{"compound": "bare WC(0001), ending in W", "system": "ordered monolayer of the amine C10H6F17N (R-NH2 → RNH2*, R = 1H,1H,2H,2H-perfluorodecyl), 2.28 × 10¹⁴ molecules/cm², 1 per cell", "method": "rev-vdW-DF2", "remark": "not checked against measurements", "monolayer formation energy per molecule from the uncoated substrate and the vapor (negative values favorable) [eV]": -1.96, "area-normalized reaction energy with respect to the uncoated substrate and the vapor (negative values favorable) [eV/nm²]": -4.5, "work function Φ of the uncoated substrate [eV]": 5.10}
{"compound": "O monovacancy close to the am-SiO2/beta-Ga2O3(010) heterointerface", "system": "site 3.7 Å inside β-Ga2O3, measured from interface 1, coordinated by 3 Ga", "method": "hybrid DFT (HSE06)", "remark": "one site in one model", "integrated spin density in charge state +2 [Bohr magnetons]": 0.00, "shortest Ga–Ga internuclear distance across the vacancy with defect charge q = +2 [angstrom]": 4.00}
{"compound": "hafnon (hafnium(IV) silicate)", "system": "Ti(Hf), charge -1, spin 1/2, about D2d symmetry, nucleus: O with 1 Si at 1.63 Å and 2 Hf at 2.11 to 2.25 Å, 4.35 Å from the atom with the most spin, mean of 8 alike", "method": "r2SCAN on HSE06 geometries", "local spin population from Voronoi analysis [electrons]": 0.000}
{"compound": "NH2 adsorbate on the Mo(321) slab with a pre-existing adlayer of 2.4 Cp rings/nm²", "system": "surface cell area 1.67 nm²", "method": "RPBE//rev-vdW-DF2", "remark": "the same calculation in rev-vdW-DF2 missed its lab check on clean surfaces; the layer rearranges into a lower form than its reference", "ΔEf [NH3(g)/H2(g) reference] [eV]": -0.88}
{"compound": "single Na atom on bare low-quartz SiO2(0001) whose surface is closed by siloxane bridges", "method": "HSE06+D3(BJ)//r2SCAN+rVV10", "remark": "the same calculation in r2SCAN+rVV10 missed its lab check on metal adatoms", "adatom binding energy relative to the free atom (negative = bound) [eV]": -0.147}
{"compound": "zirconium disilicide (ZrSi2)", "space_group": "No. 63", "system": "Cr(Zr)", "method": "PBEsol on r2SCAN geometries", "remark": "not checked against measurements; may not be converged with the cell's size", "heat of solution of chromium (references: bulk Cr and bulk Zr) [eV]": 3.01}
{"compound": "amorphous In2O3", "system": "hydroxyl's O at an O vacancy holding two H (charge +2)", "method": "HSE06 ΔSCF on r2SCAN geometries", "remark": "a learned potential made the glass", "O 1s XPS BE shift variability between sites (1 SD, n = 7) [eV]": 0.45}
{"compound": "amorphous Ga2O3", "system": "without defects", "method": "LAK on r2SCAN geometries", "remark": "such values missed their lab check; a learned potential made the glass", "¹⁷O NMR quadrupolar coupling C_Q (mean absolute value, averaged over 8 melt-quench models) [MHz]": 4.82, "mean absolute ¹⁷O quadrupolar coupling constant C_Q (minimum of 8 quenched samples) [MHz]": 4.68, "mean absolute ¹⁷O quadrupolar coupling constant C_Q (maximum of 8 quenched samples) [MHz]": 4.97, "1σ scatter of the mean quadrupole coupling constant magnitude C_Q of ¹⁷O over 8 quenched samples [MHz]": 0.09, "mean size of the quadrupole coupling C_Q of ⁷¹Ga, mean over 8 quenched samples [MHz]": 16.7, "average magnitude of the ⁷¹Ga quadrupole coupling constant C_Q, minimum of 8 quenched samples [MHz]": 16.1}
{"compound": "a-LaAlO3", "system": "reaction Al-O + H2S → Al-SH + H-O of one molecule with one Al-O bond, one typical scissile bond of 1.78 Å, first coordination shell of the attacked Al: 4 O, of the leaving O: 2 Al, 2 La at 95°, 100° and 135° from the bond", "method": "rev-vdW-DF2 on r2SCAN+rVV10 geometries", "remark": "the same calculation in r2SCAN+rVV10 missed its lab check on reaction energies; a learned potential made the glass; other bonds change too; the search is unsure in glasses with a metal; the molecule falls apart with no barrier; includes a lasting rearrangement of the glass", "reaction energy relative to the gas-phase molecule and the pristine glass (negative = exothermic) [eV]": 2.64}
{"compound": "Cu(P(CH3)3) adsorbed on Al/Cu-terminated η2-CuAl(001) (axes b < c < a)", "method": "optB88-vdW//rev-vdW-DF2", "remark": "the same calculation in rev-vdW-DF2 missed its lab check", "formation energy ΔEf with respect to solid copper and gaseous CH4, PH3 and H2 [eV]": 0.13}
{"compound": "alpha-quartz GeO2", "space_group": "P3121", "system": "P on Ge's site, charge +1, C2 symmetry, local vibrational mode: the 6th highest of 9, in a phonon gap", "method": "DFT (r2SCAN)", "remark": "may lie within the host's longitudinal optical band", "fraction of the mode's kinetic energy localized on the defect's P atom": 0.27, "highest single-atom kinetic energy fraction of the mode among 4 O neighbors at 1.54 Å from the defect P atom": 0.25, "mode kinetic energy fraction on O at 1.54 Å from the defect P atom (2nd highest value among 4 such neighbors)": 0.21, "fraction of the mode's kinetic energy on an O atom 1.54 Å from the defect's P (3rd largest fraction among 4 such atoms)": 0.07, "weight in the mode's kinetic energy distribution (KED) of a single O at 1.54 Å from the defect P, 4th highest of 4 such atoms": 0.06, "fractional contribution of a nearby germanium atom to the kinetic energy of the mode (greater of 2 such contributions)": 0.04}
{"compound": "c-boron nitride", "system": "N(B), charge -1, spin 1/2, about Cs symmetry, nucleus: B with 4 N at 1.48 to 1.58 Å, 1.48 Å from the atom with the most spin, mean of 2 alike", "method": "PBEsol on HSE06 geometries", "isotropic component of the boron-11 hyperfine interaction [MHz]": -9.81, "¹¹B anisotropic hyperfine constant b (A∥ = a + 2b) [MHz]": 1.97, "nuclear quadrupole coupling constant of ¹¹B [MHz]": -0.75, "local spin population from Voronoi analysis [electrons]": 0.006}
{"compound": "bare AlN(10-10)", "system": "surface Al atom (bonded to 3 N, and to As of the adsorbate; level with the adsorbate-free surface's top heavy atom; one of 2 alike) beside reacted AsH3 (split into AsH2 (on Al) and H (on N)), coverage 1.08 per nm²", "method": "r2SCAN+rVV10", "remark": "other products may be lower", "shortest Al–N bond length [angstrom]": 1.80, "largest bonded Al–N distance [angstrom]": 1.91, "Al–As bond length to the adsorbate [angstrom]": 2.59}
{"compound": "TiN(111)/Hf0.5Zr0.5O2/TiN(111) heterostructure with an orthorhombic Hf0.5Zr0.5O2 layer", "system": "Ti atom (bonded to 4 N at 2.02 to 2.11 Å and 1 O at 2.11 Å; 3.0 Å from the defect's centre; in the electrode's outer plane that the polarization points towards) at a Ti vacancy (in the electrode's outer plane that the polarization points towards) in a stack", "method": "r2SCAN ΔSCF", "remark": "atoms' shifts narrowly missed their lab check; one small model of the interface; atoms move off their sites; the stack's own moments are left out", "defect-induced shift in the Ti 2p binding energy of the same atom [eV]": -0.07}
{"compound": "InGaZnO4", "space_group": "P2/m", "system": "Al on Zn's site next to a vacancy of Zn, with its cations ordered, net spin 1 μB at charge +2 and 0 μB at charge +1", "method": "HISS", "remark": "one charge is never the lowest (negative U); such values missed their lab check", "E(q = +2, Req of q = +1) − E(q = +2, Req of q = +2) [eV]": 1.57, "Huang-Rhys parameter for charge state +2, from the relaxed geometry of charge state +1": 42, "1D effective phonon energy ħΩ, charge +2, +2/+1 CCD [meV]": 34, "E(q = +1, Req of q = +2) − E(q = +1, Req of q = +1) [eV]": 1.71, "Huang-Rhys parameter for charge state +1, from the relaxed geometry of charge state +2": 43, "1D effective phonon energy ħΩ, charge +1, +2/+1 CCD [meV]": 37}
{"compound": "gas-phase protolysis Cu(P(CH3)3)(acac) + CH3OH → Cu(P(CH3)3)(CH3O) + Hacac", "system": "Hacac: acetylacetone (enol), acac: acetylacetonate", "method": "collision-limit rate theory on r2SCAN-D4//ωB97X-D3(BJ)", "remark": "the same calculation in ωB97M-V missed its lab check on rates; no saddle was found, and the real rate may be far lower", "log10 rate constant (upper bound, cm3 molecule-1 s-1, 100 °C, high-P limit)": -19.5, "log10 rate constant (upper bound, cm3 molecule-1 s-1, 200 °C, high-P limit)": -17.1, "log10 rate constant (upper bound, cm3 molecule-1 s-1, 300 °C, high-P limit)": -15.5, "log10 rate constant (upper bound, cm3 molecule-1 s-1, 400 °C, high-P limit)": -14.4}
{"compound": "amorphous Ga-Zn mixed oxide with a molar Ga-to-Zn ratio of 1:2", "system": "O atom (bonded to 2 Ga and 2 Zn; 2.85 Å from the defect) at an O vacancy holding two H (charge +2; as one H on metal and a hydroxyl; the missing O was bonded to 2 Ga and 1 Zn; nearest metals Ga at 1.9 Å, Ga at 1.9 Å, Ga at 2.9 Å, Zn at 3.0 Å and Zn at 3.3 Å)", "method": "LAK on r2SCAN geometries", "remark": "such values missed their lab check; a learned potential made the glass", "electric quadrupole coupling constant C_Q of the O-17 nucleus [MHz]": -1.62}
{"compound": "formation of CH3SiCl(CH3)SiF2CH3 from SiCl(CH3)3 and SiF2 via gas-phase insertion", "method": "r2SCAN-D4//ωB97X-D3(BJ)", "enthalpy change of the reaction at 298 K [kJ/mol]": -146.0}
{"compound": "In-Ga-Zn oxide (amorphous, 4:1:1 metal atomic ratio)", "system": "O atom (bonded to 2 In and 1 Zn; 3.60 Å from the defect) at interstitial H (charge -1; as H on metal; nearest metals Zn at 1.6 Å, In at 1.9 Å, Ga at 2.8 Å, In at 2.9 Å and Ga at 3.0 Å)", "method": "DFT (r2SCAN)", "remark": "such values missed their lab check; a learned potential made the glass; usually not the lowest form at this charge; includes a lasting rearrangement of the glass", "electric quadrupole coupling constant C_Q of the O-17 nucleus [MHz]": 5.65, "EFG tensor asymmetry": 0.80}
{"compound": "adsorbed Ni monomer on Ti(0001) stretched biaxially by 3%", "method": "transition-state theory on RPBE with PBEsol's prefactor", "remark": "not checked against measurements; the adatom is metastable, as it's lower once it enters or rearranges the surface", "per-path rate constant for hopping in the lowest-barrier direction at 25 °C [s⁻¹]": 1.4e+10, "per-path rate constant for hopping in the lowest-barrier direction at 100 °C [s⁻¹]": 4.2e+10, "per-path rate constant for hopping in the lowest-barrier direction at 250 °C [s⁻¹]": 1.5e+11}
{"compound": "the gas-phase dissociative ionization e⁻ + SbH2(OSiMe3) → SbH(OSiMe3) + H⁺ + 2 e⁻", "method": "CCSD(T)//ωB97X-D3(BJ)", "remark": "not checked against measurements", "thermochemical onset at 0 K [eV]": 16.31}
{"compound": "MgZnO2", "space_group": "No. 26", "system": "Y(Mg), ordered alloy", "method": "r2SCAN with HSE06 band edges", "remark": "a further charge may be stable; this method missed its lab check", "highest stable defect charge state [e]": 1, "lowest stable charge state q [e]": 0.00}
{"compound": "Al(CH3)3 adsorbed on Al/Ni-terminated NiAl(110) precovered with 1.2 iPr-dad per nm²", "system": "1.64 nm² cell, iPr-dad: 1,4-diisopropyl-1,4-diazabutadiene", "method": "rev-vdW-DF2", "remark": "this method missed its lab check on clean surfaces", "adsorption energy ΔE_ads (exothermic negative) [eV]": -1.02}
{"compound": "wurtzite gallium mononitride", "system": "O(N)-V(N) complex, charge +1, spin 1/2, about Cs symmetry, nucleus: N with 4 Ga at 1.94 Å, 4.83 Å from the atom with the most spin, mean of 2 alike", "method": "PBEsol on HSE06 geometries", "isotropic hyperfine parameter A_iso of ¹⁴N [MHz]": 15.2, "¹⁴N dipolar HFCC A_dip (A∥ = A_iso + 2A_dip) [MHz]": 1.74, "¹⁴N nuclear quadrupole coupling constant [MHz]": 0.38, "local spin population from Voronoi analysis [electrons]": 0.039}